Within r2SCAN+rVV10, GaIrSe3 (#11) is found to have a shear modulus of 20.7 GPa, a Young's modulus of 52.7 GPa, a Poisson ratio of 0.27, a density of 7.21 g/cm³, a hydrostatic bulk modulus of 29.3 GPa and a universal anisotropy index of 4.1.

Within r2SCAN, Pt3Cd (#65) is found to have a shear modulus of 65.2 GPa, a Young's modulus of 178 GPa, a Poisson ratio of 0.36, a density of 18.1 g/cm³, a hydrostatic bulk modulus of 215 GPa and a universal anisotropy index of 0.67.

K2UBr5 (Pnma) was studied in r2SCAN+U, where its shear modulus equals 10.1 GPa, its Young's modulus equals 25.6 GPa, its Poisson ratio equals 0.26, its density equals 4.51 g/cm³, its hydrostatic bulk modulus equals 17.3 GPa and its universal anisotropy index equals 0.25.

TbNi2B2C (I4/mmm) was studied in r2SCAN, where its shear modulus equals 80.9 GPa, its Young's modulus equals 213 GPa, its Poisson ratio equals 0.32, its density equals 7.96 g/cm³, its hydrostatic bulk modulus equals 195 GPa and its universal anisotropy index equals 0.42.

MnPd9Pt2 (#123) was studied in r2SCAN, where its shear modulus equals 63.0 GPa, its Young's modulus equals 170 GPa, its Poisson ratio equals 0.35, its density equals 13 g/cm³, its hydrostatic bulk modulus equals 189 GPa and its universal anisotropy index equals 0.90.

MnAu6 (#123) was studied in r2SCAN, where its shear modulus equals 28.9 GPa, its Young's modulus equals 80.5 GPa, its Poisson ratio equals 0.39, its density equals 15.8 g/cm³, its hydrostatic bulk modulus equals 127 GPa and its universal anisotropy index equals 1.3.

PuRuB4 (#55) was studied in r2SCAN, where its shear modulus equals 191 GPa, its Young's modulus equals 448 GPa, its Poisson ratio equals 0.17, its density equals 10.5 g/cm³, its hydrostatic bulk modulus equals 228 GPa and its universal anisotropy index equals 0.09.

Within r2SCAN, Ta2Fe3Al (#194) is found to have a shear modulus of 111 GPa, a Young's modulus of 279 GPa, a Poisson ratio of 0.25, a density of 11.3 g/cm³, a hydrostatic bulk modulus of 188 GPa and a universal anisotropy index of 0.45.

Within r2SCAN+rVV10, BaSrSb (#129) is found to have a shear modulus of 19.3 GPa, a Young's modulus of 47.3 GPa, a Poisson ratio of 0.23, a density of 4.79 g/cm³, a hydrostatic bulk modulus of 28.6 GPa and a universal anisotropy index of 0.43.

Within r2SCAN, CaPdCu4 (#216) is found to have a shear modulus of 46.3 GPa, a Young's modulus of 122 GPa, a Poisson ratio of 0.32, a density of 7.70 g/cm³, a hydrostatic bulk modulus of 113 GPa and a universal anisotropy index of 0.05.

Within r2SCAN, Y4Ru3Ag (#123) is found to have a shear modulus of 41.7 GPa, a Young's modulus of 110 GPa, a Poisson ratio of 0.31, a density of 7.71 g/cm³, a hydrostatic bulk modulus of 98.4 GPa and a universal anisotropy index of 0.34.

Within r2SCAN, Hf4SeS (P-6m2) is found to have a shear modulus of 78.3 GPa, a Young's modulus of 196 GPa, a Poisson ratio of 0.25, a density of 11.4 g/cm³, a hydrostatic bulk modulus of 130 GPa and a universal anisotropy index of 0.35.